Calculated properties

Crystal & Space group & Functional & Average volume per atom [Å³ per atom] \\
\hline
TaRuN2 & Pmm2 & HISS+SOC & 11 \\
tetragonal V$_{2}$ScLuO$_{8}$ & I-4m2 & DFT-r2SCAN & 12 \\